First-principles data

When Sc2CuAu (Fm-3m) is calculated with DFT (r2SCAN), the incompressibility is 108 GPa.